[r²SCANh] GeTa2O6 (space group P1): magnetization M = 0.00 Bohr magnetons per atom
[DFT (PBEsol)] Ba3Pd2 (space group P63/mmc): shear modulus = 10 GPa, Young's modulus E = 27 GPa
[HSEsol] Ge2TeSe (space group R3m): theoretical band gap = 0.68 eV
[DFT (r2SCAN)] KAg3Au2 (space group P6/mmm): ρ = 9.64 g/cm³, energy above the convex hull of competing phases = 34 meV per atom, density of states at the Fermi energy = 0.23 per eV per atom
[DFT (r2SCAN)] Ba2MoO5 (space group Pnma): mean atomic volume = 15.3 Å3/atom
[DFT (r2SCAN)] Ti15Sn4TcO40 (space group P-1): formation energy per atom = -2.92 eV per atom
[DFT (PBEsol)] δ-titanium(III) nitride: formation energy per atom = -1.92 eV per atom [experiment: formation enthalpy = -337.6 kJ/mol (298.15 K)]
[DFT (r2SCAN)] V3Ge2Si4 (space group C222) (remark: the magnetic order is undecided): magnetization M = 0.07 Bohr magnetons per atom
[r²SCAN+rVV10] KLa2Te3 (space group P-3m1), (10-11) surface plane: E_vac − E_F = 2.82 eV
[hybrid DFT (HSE06)] thorium diphosphate (space group Pca21): theoretical band gap = 7.21 eV
[the study of a defect (r²SCAN, against HSE06's band edges)] Al2TeO6 (space group P321), fluorine at an interstitial site (F_i): formation energy of the defect with the Fermi level at mid-gap, under growth conditions that favour it = 5.37 eV, F_i formation energy (E_F at midgap, elemental F reference) = 2.25 eV
[hybrid DFT (HSE06)] CuZnGa2Al(NH3)Se5S (space group Pmn21): theoretical minimum direct band gap = 1.18 eV